Within r²SCAN, Ta8Zn (space group I4/mmm) is found to have a states at Fermi level with spin-orbit coupling of 0.92 per eV per atom and a cohesive energy with spin-orbit coupling of 6.83 eV/atom.

Ba4AuSi22 (space group Ama2) was studied in r²SCAN, where its states at Fermi level with spin-orbit coupling equals 0.46 per eV per atom.

the Sc-Pt-In-Sn compound Sc3PtIn3Sn2 (space group P-62m) was studied in r²SCAN, where its states at Fermi level with spin-orbit coupling equals 0.69 per eV per atom.

Ti3TeSe6 (space group P-3m1) was studied in r²SCAN+rVV10, where its states at Fermi level with spin-orbit coupling equals 0.29 per eV per atom.

Within r²SCAN, Zr4C2SbSe (space group P-6m2) is found to have a states at Fermi level with spin-orbit coupling of 0.37 per eV per atom.

Hf4C2SeS (space group P-6m2) was studied in r²SCAN, where its states at Fermi level with spin-orbit coupling equals 0.14 per eV per atom.

Within r²SCAN, the Hf-Mo-Zn compound Hf2MoZn (space group P4/mmm) is found to have a states at Fermi level with spin-orbit coupling of 0.81 per eV per atom.

La2Pt6P (space group C2/m) was studied in r²SCAN, where its states at Fermi level with spin-orbit coupling equals 0.35 per eV per atom and its cohesive energy with spin-orbit coupling equals 5.63 eV/atom.

Within r²SCAN, the Ca-In-Bi compound CaIn6Bi (space group Cmmm) is found to have a states at Fermi level with spin-orbit coupling of 0.50 per eV per atom.

Within r²SCAN, the Ba-Au-Zn compound Ba3Au8Zn3 (space group C2/m) is found to have a states at Fermi level with spin-orbit coupling of 0.34 per eV per atom.

Within r²SCAN, the La-Au-Zn compound La6AuZn5 (space group Immm) is found to have a states at Fermi level with spin-orbit coupling of 0.96 per eV per atom.

Within r²SCAN+rVV10, Ba4SiSeI2 (space group P2/m) is found to have a states at Fermi level with spin-orbit coupling of 0.05 per eV per atom.

indium zirconium telluride (InZrTe2) (space group P-3m1) was studied in r²SCAN+rVV10, where its states at Fermi level with spin-orbit coupling equals 0.40 per eV per atom.

the La-Au-Zn compound La2AuZn7 (space group P-4m2) was studied in r²SCAN, where its states at Fermi level with spin-orbit coupling equals 0.77 per eV per atom.

Within r²SCAN, the Ta-Mn-Ru compound TaMn8Ru3 (space group P3m1) is found to have a states at Fermi level with spin-orbit coupling of 0.69 per eV per atom and a cohesive energy with spin-orbit coupling of 4.29 eV/atom.

Within r²SCAN, the Nb-W-Mo compound Nb4W5Mo (space group P4/mmm) is found to have a states at Fermi level with spin-orbit coupling of 0.43 per eV per atom.

Within r²SCAN, Ti3Cu4Sn2 (space group P-62m) is found to have a states at Fermi level with spin-orbit coupling of 0.59 per eV per atom.

the Ir-Pt compound Ir5Pt (space group Cmmm) was studied in r²SCAN, where its states at Fermi level with spin-orbit coupling equals 1.04 per eV per atom and its cohesive energy with spin-orbit coupling equals 6.13 eV/atom.

Within r²SCAN+rVV10, yttrium scandium antimonide (Y3ScSb2) (space group Immm) is found to have a states at Fermi level with spin-orbit coupling of 0.88 per eV per atom.

Within r²SCAN, hafnium zirconium iron silicide (HfZrFeSi2) (space group C2/m) is found to have a states at Fermi level with spin-orbit coupling of 0.46 per eV per atom and a cohesive energy with spin-orbit coupling of 5.87 eV/atom.

Within r²SCAN, the Ca-Mg-Au compound CaMgAu6 (space group Pmm2) is found to have a states at Fermi level with spin-orbit coupling of 0.30 per eV per atom.

the Hg-Tl-Pb compound HgTl2Pb2 (space group I4/mmm) was studied in r²SCAN, where its states at Fermi level with spin-orbit coupling equals 0.37 per eV per atom.

the Ca-Pt-Ag-Ga compound CaPtAgGa2 (space group P4/nmm) was studied in r²SCAN, where its states at Fermi level with spin-orbit coupling equals 0.48 per eV per atom.

Within r²SCAN, Y11Au4In9 (space group Cmmm) is found to have a states at Fermi level with spin-orbit coupling of 0.50 per eV per atom.

strontium titanium platinum germanide (Sr2TiPt4Ge3) (space group P-4m2) was studied in r²SCAN, where its states at Fermi level with spin-orbit coupling equals 0.50 per eV per atom.

Within r²SCAN+rVV10, gold antimonide (Au5Sb4) (space group I4/m) is found to have a states at Fermi level with spin-orbit coupling of 0.47 per eV per atom.

Within r²SCAN+rVV10, the Ba-Rh-Ir compound Ba8Rh2Ir (space group C2/m) is found to have a states at Fermi level with spin-orbit coupling of 0.67 per eV per atom.

the Mg-Au-Bi compound Mg4AuBi (space group P4/mmm) was studied in r²SCAN, where its states at Fermi level with spin-orbit coupling equals 0.32 per eV per atom.

the Hf-Nb-Fe compound HfNb2Fe (space group Cmcm) was studied in r²SCAN, where its states at Fermi level with spin-orbit coupling equals 0.91 per eV per atom and its cohesive energy with spin-orbit coupling equals 5.78 eV/atom.

the Co-Ni-Sn compound CoNi6Sn (space group P-6m2) was studied in r²SCAN, where its states at Fermi level with spin-orbit coupling equals 1.07 per eV per atom.

Ta5RhPt4 (space group P4/mmm) was studied in r²SCAN, where its states at Fermi level with spin-orbit coupling equals 0.59 per eV per atom and its cohesive energy with spin-orbit coupling equals 6.99 eV/atom.

the Mo-Ni-Ir compound MoNi2Ir (space group Pnma) was studied in r²SCAN, where its states at Fermi level with spin-orbit coupling equals 0.73 per eV per atom.